loss of Cl⁻ from NbF₄Cl on gas-phase electron attachment to leave neutral NbF₄ | B2GP-PLYP-D3(BJ)//ωB97X-D3(BJ) (remark: not checked against measurements) | 0 K thermochemical limit for the reaction: 0.13 eV
zinc-blende GaAs (space group F4̄3m, No. 216), sulfur at the arsenic position, in the q = +1 charge state | DFT-r2SCAN | S displacement from the ideal lattice site: 0.00 Å
otherwise H-saturated Si(110) surface, band of the Si-H stretch of SiH bonded to three Si (2 modes per cell) at the reacting site before the step SiH2Cl2(g) → SiHCl2* + H* (at two bonded surface atoms (bare Si and bare Si)), cell covering 1.3 square nanometres | rev-vdW-DF2 (remark: not checked against measurements) | out-of-plane IR intensity per cell: 20 km/mol
Ir(PF3)2 adsorbed on Al/Ir-terminated IrAl(110) | RPBE//rev-vdW-DF2 (remark: the same calculation in rev-vdW-DF2 missed its lab check) | formation energy referenced to solid Ir and gas-phase HF, PH₃ and H₂: -3.56 eV
amorphous indium-gallium oxide (1:5 In:Ga), Ga atom (neighbours O at 1.83, 1.87, 1.87 and 1.88 Å; nearest metal Ga at 3.01 Å; 4.72 Å from the defect) at an O vacancy (charge +1; the missing O was bonded to 1 In and 2 Ga; nearest metals In at 2.0 Å, Ga at 2.0 Å, Ga at 3.1 Å, Ga at 3.1 Å and Ga at 3.5 Å) | DFT-r2SCAN (remark: not checked against measurements; a learned potential made the glass; this method's Ga and In couplings were 30 to 70% too small in two measured radicals; the isotropic part lacks core polarization; this form is never the stable one in HSE06) | isotropic component of the ⁶⁹Ga hyperfine coupling tensor: 146 MHz | ⁶⁹Ga principal HFCC (smallest in magnitude): 141 MHz | gallium-69 principal hyperfine parameter A of intermediate magnitude: 142 MHz | principal value of A(⁶⁹Ga) with the largest magnitude: 154 MHz
CoAl (space group Pm3̄m, No. 221) | r²SCAN on rescaled PBEsol geometries (remark: not checked against measurements) | bulk ballistic conductance per unit area along [12̄1] at 300 K: 0.387 ×10¹⁵ S/m²
Hf₀.₅Zr₀.₅O₂ in the polar orthorhombic Pca2_1 phase, (111) film, -2% biaxial strain, one Hf₁₆Zr₁₆O₆₄ SQS | DFT-r2SCAN (remark: not checked against measurements) | computed VBM–CBM gap: 4.58 eV
dissociative ionization of gas-phase PO₂I by electron impact to give POI⁺ + O + 2e⁻ | r²SCAN-D4//ωB97X-D3(BJ) (remark: not checked against measurements) | 0 K thermochemical limit for the reaction: 14.86 eV
pristine Ru(0001), reaction Ru(EtCp)2 → C14H17Ru* + H* (by C-H scission; Ru(EtCp)2 = bis(ethylcyclopentadienyl)ruthenium) at a full inhibitor layer of butanethiol (bound by BuSH → C4H9S* + ½ H2; 5.7 per nm²), surface cell area 1.57 nm², p = 10 Pa | transition-state theory on rev-vdW-DF2//r²SCAN+rVV10 (remark: not checked against measurements; a structure isn't fully relaxed; from a constrained structure, not a true saddle; the final products' energy is unknown; with estimated vibrations) | log10 of the net rate per site in s⁻¹ at 150 °C, ignoring competing reactions: -57.3 | log10 of the net rate per site in s⁻¹ at 250 °C, ignoring competing reactions: -46.7 | log10 of the net rate per site in s⁻¹ at 350 °C, ignoring competing reactions: -39.4
gaseous Ta(NtBu)(NEt2)2, name: (tert-butylimido)bis(diethylamido)tantalum | r²SCAN-D4//ωB97X-D3(BJ) (remark: not checked against measurements) | vertical ionization energy: 6.16 eV | first adiabatic ionization energy (cation relaxes to a rearranged structure): 5.52 eV | vertical first electron affinity: 0.26 eV | adiabatic electron affinity EA_ad: 0.40 eV | vertical photodetachment energy of the anion: 0.42 eV
pristine surface of amorphous InGaZnO₄, C atom (in C5HF6O2; bonded to 3 F and C; one of 2 alike) of reacted hexafluoroacetylacetone (enol) (split into C5HF6O2 (on In and Zn) and H (on O)), θ = 0.86 nm⁻² | HSE06 ΔSCF on r²SCAN+rVV10 geometries (remark: its lab check passed, but had no case like this; one small patch, and a learned potential made the glass; other products may be lower; less sure, as electrons probably drifted into a level that the hole pulls down) | C 1s BE (vs. E_vac of the adsorbate-free surface, one-point calibration to experiment): 298.50 eV
reaction Rh(acac)(cod)(g) → Rh(s) + CH2CO(g) + 5 C2H2(g) + CO(g) + 7/2 H2(g), acac: acetylacetonate, cod: 1,5-cyclooctadiene | ωB97M(2) with measured sublimation enthalpies (remark: the same calculation in ωB97M-V missed its lab check) | reaction enthalpy at 298 K: 13.61 eV
hydroxylated α-Al2O3(0001), with 15.3 bridging OH per nm², Si atom (in C6H15O3Si; bonded to 3 O, and to O of the surface) of the adsorbed product of the step O-H* + Si(OEt)4 → O-Si(OEt)3* + EtOH, coverage 0.73 per nm² | r²SCAN ΔSCF on r²SCAN+rVV10 geometries (remark: its lab check passed, but had no case like this; the product may have lower forms) | Si 2p3/2 BE (vs. E_vac of the adsorbate-free surface, one-point calibration to experiment): 106.82 eV
reaction MoCp(CO)2(NO)* → MoCp(CO)(NO)* + CO* on Mo(110) | optB88-vdW//rev-vdW-DF2 (remark: the same calculation in rev-vdW-DF2 missed its lab check; it probably has a faster way to split) | forward barrier Ea,fwd, referenced to the adsorbed reactant: 0.53 eV | ETS − E(gas-phase reactant): -5.42 eV
aqueous [MoF2(H2O)4]⁺, octahedral, quartet | B3LYP-D4/C-PCM with 12 explicit outer waters | mean Mo–F bond distance: 2.029 Å | mean Mo–O(water) bond distance: 2.159 Å | number of solute–H···OH₂ hydrogen bonds to the outer waters: 8 | no. of H-bonds accepted from outer H₂O: 3
β-phase ZrF₄(1̄11), reaction Zr(acac)2* + F* + Sn(acac)2(g) → Zr(acac)3* + SnF(acac)(g) at a top Zr atom (originally bonded to 6 F), simulation cell with a 1.80 nm² cross-section parallel to the surface | ωB97M-V//r²SCAN+rVV10 (remark: not checked against measurements) | ΔE_uptake of the ligand: -0.23 eV
Cl on O's site in amorphous Ga-Zn oxide (Ga:Zn = 5:1), at an O site originally bonded to Ga at 1.84 Å, Ga at 1.92 Å, Ga at 1.96 Å | DD-PBE0 (remark: a learned potential made the glass; not checked against measurements; one site in one model) | energy of reaction of ½Cl₂ with the oxygen vacancy of charge 0 to give a filled site of charge +1 (Fermi level at the bottom of the conduction band, negative if energetically favourable): -0.94 eV | energy of reaction of ½Cl₂ with the oxygen vacancy of charge +2 to give a filled site of charge +1 (Fermi level at the bottom of the conduction band, negative if energetically favourable): -2.29 eV
1L-SnSe in the SnS-type phase, under +4% uniaxial strain along the zigzag direction, armchair lattice constant fixed, relaxed from a polar initial structure | r²SCAN+rVV10 (remark: not checked against measurements) | lattice constant along the armchair direction: 4.481 Å | lattice constant along the zigzag (ZZ) axis: 4.343 Å | vertical centre-to-centre distance between the highest and lowest atoms: 2.85 Å | polar shift of the metal sublattice along the armchair direction: 0.399 Å | in-plane P_2D: 293 pC/m | Z_eff per metal atom over its polar displacement: 4.5 e
4H-SiC, silicon interstitial, 4H stacking, Q = +3 e, electron spin 1/2, defect symmetry ≈ C_3v | r²SCAN on HSE06 geometries (remark: this charge is never the stable one) | total spin population on the C atoms: 0.41 electrons | total spin population on the Si atoms: 0.59 electrons
hydroxylated monoclinic HfO₂(1̄11) surface (2.3 terminal OH/nm², 2.3 bridging OH/nm²), surface Hf atom (bonded to 6 O, and to Cl of the adsorbate; 1.8 Å below the adsorbate-free surface's top heavy atom) beside the adsorbed product of the step O-HfCl3* + H2O → O-HfCl2(OH)* + HCl (earlier: HfCl4 binds at O-H and loses Cl as HCl), θ = 0.76 nm⁻² | PBEsol ΔSCF on r²SCAN+rVV10 geometries (remark: its lab check passed, but had no case like this; its calibration, in a metal, may not carry over; the product may have lower forms; less sure for a transition metal in a compound) | Hf 4f7/2 BE (vs. E_vac of the adsorbate-free surface, one-point calibration to experiment): 21.15 eV
SiO2 on Si(001) under 1.5% biaxial tension, Si atom (bonded to 1 O at 1.66 Å and 2 Si at 2.38 Å; 1.5 Å from the defect's centre; 0.9 Å into the Si from the interface) at an O vacancy (charge 0; 0.3 Å into the Si from the interface) in a stack | PBEsol ΔSCF on HSE06 geometries (remark: atoms' shifts narrowly missed their lab check; one small model of the interface; the frozen core made Si's shifts 12% too large in test molecules) | Si 2p core-level shift relative to the mean binding energy inside defect-free Si: 1.04 eV | Si 2p binding energy shift due to initial-state effects, relative to the line averaged over the silicon interior before the defect is introduced: 0.87 eV | screening contribution to the Si 2p binding-energy shift with respect to the average inside the silicon without the defect: 0.17 eV
F on O's site in amorphous In-Ga oxide (In:Ga = 1:1), at an O site originally bonded to Ga at 1.83 Å, In at 2.09 Å, In at 2.10 Å, Fermi level at the conduction band minimum, against ½F2 and ½O2 | DFT-r2SCAN (remark: a learned potential made the glass; not checked against measurements; one site in one model) | formation energy at charge +1: -0.77 eV
HfO₂/SiO₂/Si(001), O atom (bonded to 2 Si at 1.62 Å with an angle of 147°; 3.3 Å from the defect's centre; 2.5 Å into the amorphous SiO2 from the Si/SiO2 interface at the channel's upper face) at a Si dangling bond (backed by two Si and one O) with added OH (charge 0; 0.2 Å into the amorphous SiO2 from the Si/SiO2 interface at the channel's upper face) in a stack | HSE06 ΔSCF (remark: atoms' shifts narrowly missed their lab check; one small model of the interface) | O 1s binding energy shift with respect to the average peak position within the amorphous SiO₂ on top of the channel without the defect: 0.15 eV
Lu₂Au (space group Pnma, No. 62), r2SCAN-optimized geometry with lattice parameters b < a < c | r²SCAN + spin-orbit coupling + Boltzmann transport with a constant relaxation time (remark: the same calculation in r2SCAN missed its lab check on Hall coefficients for a constant mean free path; the mean Hall coefficient's sign depends on the scattering that is assumed) | weak-field ordinary Hall coefficient at 295 K with the magnetic field along the a axis: 11.4 ×10⁻¹⁰ m³/C | ordinary Hall coefficient for B ∥ b and ωcτ ≪ 1 at 295 K (RH < 0 for electrons): -30.0 ×10⁻¹⁰ m³/C | ordinary Hall coefficient R0 in the low-field limit (T = 295 K, H ∥ c, negative for electrons): 20.1 ×10⁻¹⁰ m³/C | ordinary ⟨RH⟩ (295 K, B → 0, orientation average): 0.490 ×10⁻¹⁰ m³/C
interstitial H near the interface of pseudomorphic Si0.5Ge0.5 on Si(001), 1.4 Å into the Si from interface 1, bonded to 2 Si at charge +1, bonded to 1 Si at charge -1 | TASK (remark: one site in one model; the same calculation in HSE06 missed its lab check) | Fermi level position above the Si₀.₅Ge₀.₅ VBM where the stable charge state changes between +1 and -1: 0.10 eV
clean (010)-oriented NiSi surface (Pnma convention, b shorter than a and c), Cl atom (in Cl3Si; bonded to Si, and to Ni of the surface) of reacted SiCl4 (split into Cl3Si (on Ni and Si) and Cl (on Si)), θ = 0.89 nm⁻² | PBEsol ΔSCF on r²SCAN+rVV10 geometries (remark: not checked against measurements; the thin slab distorts; the surface is metastable, as it has a lower form; other products may be lower) | Cl 2p3/2 XPS chemical shift referenced to Cl bonded to Si in the free SiCl₄ molecule after addition of the adsorbate-free surface's work function: -2.45 eV
diamond (C), nitrogen at a substitutional site, charge 0, C3v symmetry, atom: the defect's N, with 3 C as neighbours | DFT-r2SCAN | highest local vibrational mode (LVM) frequency with only this atom allowed to move: 948 1/cm | second-highest vibrational wavenumber from the single-atom partial Hessian (all other atoms frozen): 933 1/cm | Einstein-oscillator wavenumber ν̃_E for one atom vibrating along its axis of smallest force constant in an otherwise rigid lattice: 749 1/cm
amorphous indium gallium zinc oxide with an atomic ratio of In:Ga:Zn = 3:1:1, Ga atom (bonded to 5 O; 3.71 Å from the defect) at an O vacancy holding two H (charge +2; as one H on metal and a hydroxyl; the missing O was bonded to 3 In; nearest metals In at 1.8 Å, In at 2.5 Å, In at 2.7 Å, Zn at 3.3 Å and In at 3.5 Å) | HSE06 on r²SCAN geometries (remark: such values missed their lab check; a learned potential made the glass) | C_Q (e²qQ/h) of ⁷¹Ga: 13.0 MHz
bare Cu(111), reaction Hf(NMe2)4 → C8H23HfN4* + H* (by C-H scission; Hf(NMe2)4 = tetrakis(dimethylamido)hafnium) at a full inhibitor layer of hexafluoroacetylacetone (enol) (bound by Hhfac → C5HO2F6* + ½ H2; 2.7 per nm²), less one molecule per cell,, 1.48 nm² cell | r²SCAN+rVV10 (remark: not checked against measurements; a product has no bond to the surface, and might desorb; the inhibitors move aside, over an unknown barrier) | ΔEr for forming the adsorbed products from the non-interacting reactants: -0.86 eV
amorphous indium-zinc oxide (5:1 In:Zn), Zn atom (neighbours O at 1.87, 1.93, 1.99 and 2.00 Å; nearest metal Zn at 2.92 Å; 2.75 Å from the defect) at interstitial H (charge +1; as a hydroxyl; nearest metals Zn at 2.2 Å, In at 2.5 Å, In at 2.5 Å, Zn at 2.7 Å and In at 2.8 Å) | LAK on r²SCAN geometries (remark: such values missed their lab check; a learned potential made the glass) | ⁶⁷Zn C_Q: -20.9 MHz | EFG asymmetry parameter η: 0.72
anatase TiO2 with 5 Hf for Ti in 8 formula units, one quasi-random cell, stress-free | r²SCAN+rVV10 (remark: this method missed its lab check; these methods wrongly put other TiO2 phases below rutile) | energy difference ΔE relative to the rutile structure: 13.6 meV per formula unit
loss of H⁻ from TiH₄ on gas-phase electron attachment to leave neutral TiH₃ | PBE0-D3(BJ)//ωB97X-D3(BJ) (remark: not checked against measurements) | 0 K thermochemical limit for the reaction: 1.61 eV